Calculated properties

formula  symmetry  case  functional  remark  result
amorphous SiO2 with 4.1 Si-CH3 per nm²  -  C atom (in a molecule with no bond to the surface; bonded to 3 H and C; one of 2 alike) of intact adsorbed Hf(MeCp)2Me(OMe), coverage 0.69 per nm²  HSE06 ΔSCF on r²SCAN+rVV10 geometries  not checked against measurements; one small patch, and a learned potential made the glass  core-level C 1s binding-energy shift (relative to C bonded to 3 H and C in gaseous Hf(MeCp)2Me(OMe)) -1.16 eV
amorphous InGaZnO4 with a surface OH density of 6.9 nm⁻²  -  C atom (in C7H11NZr; bonded to 3 H and N; one of 2 alike) of the adsorbed product of the step O-H* + O-Zr(C5H5)(NMe2)2* → (O)2Zr(C5H5)(NMe2)* + HNMe2 (earlier: ZrCp(NMe2)3 binds at O-H and loses NMe2 as HNMe2), adsorbate coverage of 0.86 per nm²  r²SCAN ΔSCF on r²SCAN+rVV10 geometries  not checked against measurements; one small patch, and a learned potential made the glass; the surface is metastable, as it has a lower form; the product may have lower forms  carbon 1s binding energy minus that of carbon bonded to 3 hydrogen atoms and one nitrogen atom in gaseous ZrCp(NMe2)3 0.00 eV; initial-state part of the C 1s shift (relative to C bonded to 3 H and N in gaseous ZrCp(NMe2)3) 0.91 eV; ΔE_FS(C 1s) relative to C bonded to 3 H and N in gaseous CpZr(NMe2)3 -0.91 eV
amorphous HfO2 with a surface OH density of 6.7 nm⁻²  -  C atom (bonded to 3 H and O; one of 4 alike) of intact adsorbed Ti(OMe)4, adsorbate coverage of 0.84 per nm²  PBEsol ΔSCF on r²SCAN+rVV10 geometries  not checked against measurements; one small patch, and a learned potential made the glass; a bond of the surface opens  core-level C 1s binding-energy shift (relative to C bonded to 3 H and O in gaseous Ti(OMe)4) -1.40 eV
hydroxylated (0001) slab of wurtzite ZnO (bridging OH: 5.6 nm⁻²)  -  C atom (in C8H21N2Sn; bonded to 3 H and N; one of 4 alike) of the adsorbed product of the step O-H* + Sn(tBu)(NMe2)3 → O-Sn(tBu)(NMe2)2* + HNMe2, adsorbate coverage of 0.92 per nm²  PBEsol ΔSCF on r²SCAN+rVV10 geometries  not checked against measurements; the slab has an unscreened polarization field; the product may have lower forms  core-level C 1s binding-energy shift (relative to C bonded to 3 H and N in gaseous Sn(tBu)(NMe2)3) -2.34 eV
clean RuAl(110)  -  C atom (in C12H13Ru; bonded to H, 2 C and Ru, and to Ru of the surface) of reacted (benzene)(1,3-cyclohexadiene)ruthenium (split into C12H13Ru (on Al and Ru) and H (on Ru)), adsorbate coverage of 1.00 per nm²  PBEsol ΔSCF on r²SCAN+rVV10 geometries  not checked against measurements; other products may be lower  core-level C 1s binding-energy shift (relative to C bonded to H, 2 C and Ru in gaseous Ru(C6H6)(chd), C-C 1.42 to 1.43 Å, C-Ru 2.13 Å, after adding the adsorbate-free surface's work function) -0.26 eV
Si3N4(10-10) (β phase, NH2: 4.5 nm⁻², NH: 4.5 nm⁻²)  -  C atom (bonded to 3 H and Ga; C-Ga 2.00 Å; one of 2 alike) of intact adsorbed GaMe3, adsorbate coverage of 0.76 per nm²  r²SCAN ΔSCF on r²SCAN+rVV10 geometries  not checked against measurements  ΔE_B(C 1s) relative to gas-phase TMGa (C bound to 3 H and Ga) -1.93 eV; initial-state term of the C 1s core-level shift versus C with 3 H and Ga neighbours in GaMe3 vapour -0.79 eV; final-state part of the C 1s binding-energy shift vs. C bonded to 3 H and Ga in gas-phase TMGa -1.14 eV
clean TiN(100)  -  C atom (bonded to 3 H and N) of intact adsorbed HNEtMe, adsorbate coverage of 0.86 per nm²  PBEsol ΔSCF on r²SCAN+rVV10 geometries  not checked against measurements; the hole is probably overscreened in this small cell  core-level C 1s binding-energy shift (relative to C bonded to 3 H and N in gaseous HNEtMe, after adding the adsorbate-free surface's work function) -1.47 eV
TiO2(110) (rutile, clean surface)  -  C atom (in C2H6Al; bonded to 3 H and Al; C-Al 1.95 Å) of the adsorbed product of the step AlMe3 → AlMe2* + Me*, adsorbate coverage of 0.87 per nm²  r²SCAN ΔSCF on r²SCAN+rVV10 geometries  not checked against measurements; the product may have lower forms  C 1s binding energy shift relative to C bonded to 3 H and Al in gas-phase trimethylaluminum -1.04 eV; initial-state contribution to ΔE_B(C 1s), referenced to the C site with one Al and 3 H neighbors in Al(CH3)3(g) 0.14 eV; final-state part of the C 1s binding-energy shift vs. C bonded to 3 H and Al in gas-phase TMA -1.18 eV
h-boron nitride  No. 194  pair made of a C-on-N substitution and antisite B on the N sublattice, at the measured lattice, charge -1, atom: C with 3 B at 1.49 to 1.51 Å, part of the defect  HSE06 ΔSCF on r²SCAN geometries  such values missed their lab check  C 1s core-level binding energy shift relative to substitutional C on the N site in charge state -1 0.75 eV
p(2×1)-O/Mo(110) (0.5 ML, threefold hollow)  -  C atom (in C4H9O; bonded to 3 H and C; one of 3 alike) of reacted Hf(OtBu)4 (split into C12H27HfO3 (on O) and C4H9O (on Mo)), adsorbate coverage of 0.55 per nm²  PBEsol ΔSCF on r²SCAN+rVV10 geometries  not checked against measurements; other products may be lower  core-level C 1s binding-energy shift (relative to C bonded to 3 H and C in gaseous Hf(OtBu)4, after adding the adsorbate-free surface's work function) -0.65 eV
hydroxylated (1-102)-oriented α-Al2O3 slab with 4.1 singly coordinated and 4.1 bridging OH groups per nm²  -  C atom (in C2H5S; bonded to 3 H and C) of reacted EtSH (split into C2H5S (on Al) and H (on O)), adsorbate coverage of 0.82 per nm²  r²SCAN ΔSCF on r²SCAN+rVV10 geometries  not checked against measurements; other products may be lower  C 1s core-electron binding energy shift (ΔCEBE) from C bonded to 3 H and C in an isolated EtSH molecule -1.10 eV; initial-state part of the C 1s shift (relative to C bonded to 3 H and C in gaseous EtSH) -0.10 eV; final-state (screening) part of the C 1s shift (relative to C bonded to 3 H and C in gaseous EtSH) -1.00 eV
bare W(110)  -  C atom (in C5H4; bonded to H and 2 C, and to 2 W of the surface; one of 2 alike) of the adsorbed product of the step C5H5* → C5H4* + H* (earlier: Cp is adsorbed alone), coverage 0.88 per nm²  RPBE ΔSCF on r²SCAN+rVV10 geometries  not checked against measurements; the product may have lower forms  core-level C 1s binding-energy shift (relative to C bonded to H and 2 C in gaseous CpH, C-C 1.35 to 1.46 Å, after adding the adsorbate-free surface's work function) -0.75 eV
dimer-reconstructed Si0.5Ge0.5(100) bearing OH on Si and H on Ge in all dimers, in an alternating left-right pattern along the row  -  C atom (in C3H9Si; bonded to 3 H and Si; one of 3 alike) of reacted SiHMe3 (split into C3H10OSi (with OH from the slab, with no bond to the surface) and H (on Si)), adsorbate coverage of 0.82 per nm²  HSE06 ΔSCF on r²SCAN+rVV10 geometries  not checked against measurements; one random arrangement of the alloy; other products may be lower  core-level C 1s binding-energy shift (relative to C bonded to 3 H and Si in gaseous SiHMe3) -1.20 eV
pristine Cu(100)  -  C atom (in CH3In; bonded to 3 H and In) of reacted InMe3 (split into CH3In (on Cu) and 2 × CH3 (on Cu)), adsorbate coverage of 0.99 per nm²  r²SCAN ΔSCF on r²SCAN+rVV10 geometries  not checked against measurements; other products may be lower; a charge-transfer final state, so the main line may lie higher  work-function-corrected C 1s BE shift (adsorbate-free surface Φ added) relative to C coordinated to 3 H and one In in trimethylindium (TMI) vapor -0.91 eV; final-state (screening) part of the C 1s shift (relative to C bonded to 3 H and In in gaseous InMe3, after adding the adsorbate-free surface's work function) -2.07 eV
pristine Pt(111)  -  C atom (bonded to O and Mo; one of 3 alike) of intact adsorbed Mo(CO)6, adsorbate coverage of 0.94 per nm²  r²SCAN ΔSCF on r²SCAN+rVV10 geometries  not checked against measurements; at best metastable, as a reacted form is lower  C 1s core-level shift (work function of the adsorbate-free surface added) with respect to C bound to O and Mo in gaseous molybdenum hexacarbonyl -1.84 eV; initial-state part of the C 1s shift (relative to C bonded to O and Mo in gaseous hexacarbonylmolybdenum, after adding the adsorbate-free surface's work function) 0.66 eV; final-state (screening) part of the C 1s shift (relative to C bonded to O and Mo in gaseous hexacarbonylmolybdenum, after adding the adsorbate-free surface's work function) -2.50 eV
hydroxyl-terminated hexagonal La2O3(0001) with a surface OH density of 10.0 nm⁻²  -  C atom (in C6H6N; bonded to N and 2 C) of the adsorbed product of the step OH* + aniline → NHPh* + H2O, adsorbate coverage of 0.83 per nm²  r²SCAN ΔSCF on r²SCAN+rVV10 geometries  not checked against measurements; one of several forms of this termination; the surface is metastable, as it has a lower form; the product may have lower forms; a little less sure, as it converged slowly  C 1s XPS chemical shift with respect to aniline in the gas phase (C bonded to N and 2 C) -2.03 eV; final-state (screening) part of the C 1s shift (relative to C bonded to N and 2 C in gaseous aniline) -1.24 eV